Calculated properties

When a C atom (in C2H6In; bonded to 3 H and In; one of 2 alike) of the adsorbed product of the step InMe3 → InMe2* + Me* on clean (110) surface of tungsten (at a coverage of 0.88/nm²) is calculated with PBEsol ΔSCF on r2SCAN+rVV10 geometries (remark: not checked against measurements; the product may have lower forms), the ΔBE(C 1s) vs. C bonded to 3 H and In in InMe3(g) (adsorbate-free surface work function added) is -1.48 eV.
When an O atom (neighbours Zn at 2.01 Å (which has 4 O), Zn at 2.04 Å (5 O), In at 2.16 Å (6 O), In at 2.17 Å (5 O)) in a-InZnO (In:Zn = 1:2) (pristine, quenched model 6, 1 eV broadening, energies calibrated against the measured ZnO peak) is calculated with r2SCAN with half a core hole (remark: not checked against measurements; a learned potential made the glass), the O K-edge XANES peak height (absolute cross section, peak 1 of 3) is 0.80 Mb, the X-ray absorption cross-section σ at the 2nd of 3 O K-edge peaks is 1.03 Mb and the peak absorption cross section σ<sub>peak</sub> at the oxygen K edge (3rd peak out of 3) is 1.11 Mb.
When the etch step (*O)SiF3 + Cl2(g) → *OCl + SiClF3(g) (Cl2 breaking the last Si-O back bond; once the site has reacted with 2 HF) on a-SiO<sub>2</sub> (4.1 OH/nm²) (Si site, reactant r(Si-F) = 1.56, 1.57, 1.57 Å and r(Si-O) = 1.60 Å, rupture of the 1.60 Å bond, A<sub>cell</sub> = 1.45 nm²) is calculated with HSE06-D3(BJ)//r2SCAN+rVV10 with a ωB97M-V cluster correction (remark: not checked against measurements; one patch of a glass that a learned potential made; one site of one small amorphous model; the surface is metastable, as it has a lower form), the reactant adsorption energy (negative if bound) is -0.27 eV, the net energy change from isolated reactants to isolated products is 1.54 eV, the energy of the adsorbed products relative to the separated reactants is 1.32 eV and the desorption energy of the gas-phase product is 0.22 eV.
We ran rev-vdW-DF2//r2SCAN+rVV10 on the removal of one surface atom as H2O(g) on fluorinated rutile GeO2(110), with 5.6 terminal F and 5.6 bridging F per nm², after adsorbing 1.9 HF per nm² (1.07 nm² cell) (remark: not checked against measurements; an upper bound; sensitive to the slab's thickness) and found that its lowest-energy removal cost among the sites examined, any ligands taken off the surface is 2.42 eV.
When the reaction 1/2 F2(g) → F(surface) on initially bare Cu(100), after adsorbing 15.8 F per nm² (1.01 nm² cell) is calculated with RPBE//r2SCAN+rVV10 (remark: r2SCAN+rVV10 missed its lab check; a rebuilt layer, which a real surface needn't reach), the avg. reaction energy, zero to current coverage is -2.31 eV and the average reaction energy from 11.8 per nm² to this coverage is -2.06 eV.
We ran CCSD(T)//ωB97X-D3(BJ) on the vapor-phase conversion of ReF<sub>6</sub> and SiH<sub>2</sub>I<sub>2</sub> into ReF<sub>5</sub>I and SiH<sub>2</sub>FI by exchange of ligands (remark: not checked against measurements; strong spin-orbit coupling is left out) and found that its reaction enthalpy ΔH<sub>r</sub> (298 K) is -59.0 kJ mol⁻¹.
When cleavage of Si-O in Si(OH)<sub>3</sub>-OC(O)CH<sub>3</sub> (cluster model for deposited SiO<sub>2</sub>) by HF, in water (associative attack at 1 molar etchant, with 3 more water molecules included explicitly) is calculated with ωB97M-V/C-PCM//B3LYP-D4 (remark: this method missed its lab check; in ωB97M-V/SMD it lies below a neighboring minimum, so is no barrier from that side), the free energy of the third transition state (Si-O bond breaking with hydrogen transfer) with respect to the isolated reactants at 25 °C is 6.2 kJ mol⁻¹.
We ran PBEsol on r2SCAN+rVV10 geometries on a free-standing (100) film of 6 cation layers cut from polar orthorhombic (Pca21) ZrO2 (polar axis c, 1×2 cell, bare, doped with 1 Mg for Zr and 1 O vacancy per 51 Å² cell, dopants in the outermost cation layer) (remark: the same calculation in r2SCAN+rVV10 missed its lab check; the doped film is only metastable; the doped film is only metastable with the dopants in the middle; includes a rearrangement of a face with the dopants in the middle) and found that its magnesium segregation energy relative to the mid-slab position, negative values favorable is -1.195 eV per Mg.
When a C atom (in C6H18N3Sn; bonded to 3 H and N; C-N 1.47 Å; one of 5 alike) of the adsorbed product of the step Sn(NMe2)4 → Sn(NMe2)3* + NMe2* on clean monoclinic HfO<sub>2</sub>(-111) surface (at a coverage of 0.76/nm²) is calculated with HSE06 ΔSCF on r2SCAN+rVV10 geometries (remark: its lab check passed, but had no case like this; the product may have lower forms), the C 1s binding energy (referenced to the vacuum level of the adsorbate-free surface, calibrated to one measured line) is 291.22 eV.
We ran DFT (LDA) on antipolar orthorhombic (Pbca) ZrO2 with Ce on 12.5% of the cation sites (clamped to the polar phase's (111) plane at 0% biaxial strain, in its own lowest orientation, one quasi-random Zr28Ce4O64 cell) (remark: not checked against measurements) and found that its computed band gap E<sub>g</sub> (counting any defect levels) is 2.17 eV.
When an In atom (bonded to 5 O; to 6 O without the defect; 3.88 Å from the defect) at an O vacancy (charge +2; the missing O was bonded to 1 In, 1 Ga and 1 Zn; nearest metals Ga at 2.1 Å, Zn at 2.1 Å, In at 2.2 Å, Ga at 3.1 Å and Ga at 3.3 Å) in amorphous In-Ga-Zn oxide (In:Ga:Zn = 3:2:1) is calculated with LAK on r2SCAN geometries (remark: such values missed their lab check, which had only other elements; a learned potential made the glass), the C_Q (e²qQ/h) of ¹¹⁵In is -116 MHz.
We ran r2SCAN+rVV10 with HSE06 band edges on Sn on Te's site in Bi3SbTe6 (space group R-3m) (an ordered alloy, on the 6c site with 3 Bi neighbours at a mean 3.07 Å, with the pure elements as reservoirs) (remark: not checked against measurements) and found that its formation energy with the Fermi level at midgap is 1.36 eV and its favoured charge state with the Fermi energy at the middle of the band gap is -2 e.
When the band of the symmetric Rh-Al stretch of Al bonded to two C and three Rh (mixed with the motion of the slab's own bonds; one mode per cell) at the reacting site after the step AlMe3 → AlMe2* + Me* on clean (111) surface of rhodium (computational cell 1.0 nm² in area) is calculated with DFT-PBEsol (remark: not checked against measurements; the product may have lower forms), the integrated IR absorption intensity per cell, polarised along the surface normal is 3.3 km/mol.
When an additional N atom in a-W<sub>4</sub>N (single cell, most stable site, neighbours W 2.03, 2.04, 2.05, 2.05, 2.16 Å, no ZPE) is calculated with RPBE on rescaled r2SCAN geometries (remark: not checked against measurements; a learned potential made the glass), the solution energy per atom at the most stable site relative to N<sub>2</sub> gas is -1.01 eV.
We ran LAK with a full core hole on r2SCAN geometries on an O atom (neighbours Zn at 1.91 Å (which has 4 O), Zn at 1.93 Å (4 O), Zn at 1.96 Å (4 O); 3.11 Å from the defect) at an O vacancy (charge +2; the missing O was bonded to 2 In and 2 Zn; nearest metals Zn at 1.8 Å, In at 2.6 Å, Zn at 2.6 Å, In at 2.7 Å and In at 3.4 Å) in amorphous InGaZnO_x (In/Ga/Zn molar ratio 2/1/3) (remark: such values missed their lab check; a learned potential made the glass; includes a lasting rearrangement of the glass) and found that its O K-edge absorption onset shift relative to the same atom without the defect is -0.50 eV and its O K-edge XAS centroid shift vs. the same atom in the defect-free structure is -0.08 eV.
When the aqueous oxidation of the Ge-H bond in GeH<sub>3</sub>-H by H<sub>2</sub>O<sub>2</sub> with NH<sub>3</sub> (one-step oxidation by 1 molar preassociated etchant with 3 added explicit waters) is calculated with PBE0-D3(BJ)/SMD//B3LYP-D4 (remark: this method missed its lab check), the ΔG(separated reactants → reactant complex) at 25 °C is 22.4 kJ mol⁻¹, the G<sub>TS</sub> − G<sub>reactants</sub> (separated reactants) for forming Ge-O and H-O, breaking Ge-H and O-O and transferring H, at 25 °C is 134.3 kJ mol⁻¹ and the ΔG<sub>PC</sub> relative to isolated reactants (T = 25 °C) is -332.8 kJ mol⁻¹.